According to HSE06-D3(BJ)//r2SCAN+rVV10, the etch step (*Ge)2(*GeBr)GeBr + HBr(g) → (*Ge)(*GeBr)GeBr2 + *GeH (HBr breaking the Ge-Ge back bond) on Ge(100)-(2×1):Br with one Br per dimer atom (1.28 nm² cell) (remark: its k-points omit Γ, so the gap may be too wide) has a calculated initial thin-slab band gap including surface states of 1.64 eV, an E_HOMO − E_vac of the slab before reaction of -6.30 eV, an E_LUMO − E_vac of the slab before reaction of -4.66 eV, a calculated electronic band gap of the thin slab in the transition structure, with surface states included of 1.51 eV and a calculated post-reaction thin-slab bandgap (products adsorbed, surface states included) of 1.60 eV.
At the PBEsol ΔSCF on r2SCAN+rVV10 geometries level, a Si atom (in F3Si; bonded to 3 F, and to O of the surface) of reacted SiF4 (split into F3Si (on Hf and O) and F (on Hf)) on bare m-HfO2(-111) surface (coverage 0.76 per nm²) (remark: not checked against measurements; other products may be lower) shows a Si 2p3/2 binding energy shift relative to Si bonded to 4 F in gas-phase SiF4 of -2.20 eV.
At the r²SCAN level, interstitial O in a stack of orthorhombic Hf0.5Zr0.5O2 between W(001) electrodes with 6.0 more O per nm² (7.1 Å from the electrode's outer plane at interface 1, in the orthorhombic Hf0.5Zr0.5O2, 7.5×10¹³ per cm²) (remark: one site in one model; the defect moves or rebonds away from this site) shows a charge state at the electrode Fermi level of -2 e, a number of electrons the electrode gains from the defect, from Bader analysis of -1.03, a Bader partial charge of O of -1.35 e and a length of the shortest bond formed by the O atom, with Zr of 2.03 Å.
According to transition-state theory on rev-vdW-DF2//r2SCAN+rVV10 (no better than guessing on published processes), the initial uptake of HfCl4 with no inhibitor on amorphous Si3N4 with 4.3 NH2 and 4.3 NH per nm² versus amorphous SiO2 with 4.1 OH per nm² (precursor at 10 Pa) (remark: this method missed its lab check on sticking probabilities; first steps on ideal surfaces, not a film's selectivity; one patch of a glass that a learned potential made; the slab has a lower form; this approach missed its lab check on selectivity; uptake on Si3N4 may be too high) has a log10(R_Si3N4/R_SiO2) for uptake at 150 °C of 0.1, a log10(R_Si3N4/R_SiO2) for uptake at 250 °C of 0.4 and a log10(R_Si3N4/R_SiO2) for uptake at 350 °C of 1.0.
At the GGA-PBEsol level, the band of the C-H stretch of CH3 bonded to C (one mode per cell) at the reacting site before the step O-H* + O-Hf(NEtMe)3* → (O)2Hf(NEtMe)2* + HNEtMe (earlier: Hf(NEtMe)4 binds at O-H and loses NEtMe as HNEtMe) on amorphous SiO2 with 4.1 OH/nm² (1.5 nm² cell) (remark: such values missed their lab check in r2SCAN+rVV10; one small patch, and a learned potential made the glass) shows a vibrational frequency in the harmonic approximation of 3006 cm⁻¹.
According to r2SCAN on r2SCAN+rVV10 geometries, a C atom (in CF; bonded to F, and to 2 Ni and 2 Al of the surface) of reacted CF2 (split into CF (on Al and Ni) and F (on Al)) on bare NiAl(110) (coverage 1.08 per nm²) (remark: other products may be lower) has a Q_Bader of C (ground state) of -0.68 e, a Bader charge on core-ionised C, counting the hole's positive charge of -0.93 e and an increase in the adsorbate's Bader electron population with the core hole (an overestimate of the charge transfer) of 1.00.
At the r2SCAN with HSE06 band edges level, a Zr substitutional on Ti in tetragonal TiBaO3 (space group P4mm) (with the pure elements as reservoirs) (remark: the perfect host is probably unstable at 0 K; not checked against measurements) shows a formation energy (E_F = E_g/2) of -0.79 eV and a thermodynamically stable charge state at E_F = E_VBM + E_g/2 of 0.00 e.
According to r²SCAN, an In atom (bonded to 5 O; to 6 O without the defect; 2.80 Å from the defect) at an O vacancy holding one H (charge +1; as H on metal; the missing O was bonded to 3 In; nearest metals In at 2.3 Å, In at 2.7 Å, In at 2.8 Å, In at 2.8 Å and In at 3.6 Å) in In2O3 with an amorphous structure (remark: such values missed their lab check, which had only other elements; a learned potential made the glass) has a ¹¹⁵In nuclear quadrupole coupling constant (C_Q) of 372 MHz and a η (EFG) of 0.55.
According to r2SCAN-D4/SMD//B3LYP-D4, the aqueous cleavage of the Si-N bond of Si(NH2)2F-NHSiH3 (a cluster model of silicon nitride) by acetic acid (3 further explicit waters, etchant at 1 mol/L, an alternative to the lowest path found, associative path) (remark: this method missed its lab check; ωB97M-V's Si-N barriers are far below those from measured etch rates) has a ΔG‡(25 °C, largest rise from reactants or any earlier minimum) of 51.2 kJ/mol.
At the binary-encounter-Bethe (BEB) theory on Hartree-Fock orbitals with an ωB97M-V threshold level, gaseous GaH3(NCMe) (name: (acetonitrile)trihydridogallium) (remark: not checked against measurements) shows a total electron-impact ionization cross section at the peak of 10.3 Å² and an electron ionization (EI) cross-section peak energy of 74 eV.
At the HSE06 on r2SCAN geometries level, an O atom (bonded to 4 In; 3.13 Å from the defect) at interstitial H (charge -1; as H on metal; nearest metals In at 2.0 Å, In at 2.0 Å, In at 2.7 Å, In at 3.1 Å and In at 3.2 Å) in amorphous In-Zn mixed oxide with a molar In-to-Zn ratio of 5:1 (remark: such values missed their lab check; a learned potential made the glass; usually not the lowest form at this charge; includes a lasting rearrangement of the glass) shows a ¹⁷O quadrupole coupling constant (C_Q) of -1.74 MHz.
At the PBEsol + non-self-consistent spin-orbit coupling on rescaled r2SCAN geometries level, a free-standing 0.61 nm diameter [100] nanowire of NbP (space group I41md) (6 atoms per repeat, as Nb3P3, 300 K, current along the wire) (remark: not checked against measurements) shows a G_ball (ΔE_F = -0.2 eV) of 4.99 G₀, a G_ball (ΔE_F = -0.1 eV) of 4.84 G₀, a G_ball (ΔE_F = +0.1 eV) of 4.99 G₀ and a G_ball (ΔE_F = +0.2 eV) of 4.69 G₀.